Calculated properties

The reaction MoO2Cl2 → MoO2Cl* + Cl* at a full inhibitor layer of butanethiol (bound by BuSH + F* → C4H9S* + HF; 4.2 per nm²), less one molecule per cell, on fluorine-functionalized amorphous HfO2 at a coverage of 6.7 F/nm² (1.19 nm² cell) was studied in r2SCAN+rVV10 (remark: not checked against measurements; one patch of a glass that a learned potential made; other bonds change too; the slab has a lower form), where its E(adsorbed products) − E(separated reactants) equals -0.99 eV.
WCl5 adsorbed on a full inhibitor layer of butanethiol (bound by BuSH → C4H9S* + ½ H2; 6.1 per nm²) on bare tungsten(110) (1.48 nm² cell) was studied in rev-vdW-DF2//r2SCAN+rVV10 (remark: not checked against measurements; the adsorbed precursor is ionized, so this holds only at about one per cell), where its energy of molecular adsorption, with negative values meaning bound equals -1.00 eV.
Within transition-state theory on r2SCAN+rVV10, the reaction HfCl4 → HfCl3* + Cl* at a full inhibitor layer of butylsilane (bound by SiH3(nBu) → SiC4H10* + H2; 6.3 per nm²) on bare ruthenium(0001) (1.57 nm² cell, gas at 10 Pa) (remark: not checked against measurements; from a constrained structure, not a true saddle; the final products' energy is unknown; the inhibitors move aside, over an unknown barrier; the reference layer relaxed to a lower form; with estimated vibrations) is found to have a log10 of the net turnover frequency in s⁻¹ at 150 °C, neglecting competing reactions of -53.6, a log10 of the net turnover frequency in s⁻¹ at 250 °C, neglecting competing reactions of -43.5 and a log10 of the net turnover frequency in s⁻¹ at 350 °C, neglecting competing reactions of -36.6.
The reaction RuCpEt(CO)2 → Ru(C5H5)(CO)2* + Et* (RuCpEt(CO)2 = dicarbonyl(cyclopentadienyl)(ethyl)ruthenium) at a full inhibitor layer of butanethiol (bound by BuSH → C4H9S* + ½ H2; 5.6 per nm²) on bare TiN(100) slab (1.78 nm² cell, gas at 10 Pa) was studied in transition-state theory on r2SCAN+rVV10 (remark: not checked against measurements; from a constrained structure, not a true saddle; its electronic state is in doubt; the final products' energy is unknown; the reference layer relaxed to a lower form; with estimated vibrations), where its log10 of the net turnover frequency in s⁻¹ at 150 °C, neglecting competing reactions equals -62.0, its log10 of the net turnover frequency in s⁻¹ at 250 °C, neglecting competing reactions equals -50.2 and its log10 of the net turnover frequency in s⁻¹ at 350 °C, neglecting competing reactions equals -42.2.
The reaction WCl4* + H2 → WHCl3* + HCl on product surface of O-H* + WCl5 → O-WCl4* + HCl on methylated amorphous SiO2 (a model for SiOCH with 2.8 Si-CH3 and 1.4 OH per square nanometer) (1.45 nm² cell) was studied in rev-vdW-DF2//r2SCAN+rVV10 (remark: not checked against measurements; one patch of a glass that a learned potential made; the reference surface relaxed to a lower form; the slab may have a lower form), where its barrier height measured from the adsorbed state equals 1.00 eV, its apparent barrier (transition state vs. separated reactants) equals 0.98 eV, its E(adsorbed products) − E(separated reactants) equals 0.70 eV, its ΔE, separated reactants → separated products equals 1.02 eV and its energy required to desorb the gaseous product equals 0.32 eV.
Within rev-vdW-DF2//r2SCAN+rVV10, the reaction CoCp(CO)2 → Co(C5H5)(CO)* + CO* (CoCp(CO)2 = dicarbonyl(cyclopentadienyl)cobalt) at a full inhibitor layer of acetylacetone (enol) (bound by Hacac → C5H7O2* + ½ H2; 2.7 per nm²), less one molecule per cell, on bare copper(111) (1.48 nm² cell) (remark: not checked against measurements; an unconfirmed saddle; the inhibitors move aside, over an unknown barrier) is found to have an apparent barrier (transition state vs. separated reactants) of -0.62 eV, a barrier height measured from the adsorbed state of 0.25 eV and an increase in TS energy caused by the inhibitor, relative to the uninhibited surface, each at its best site of -0.02 eV.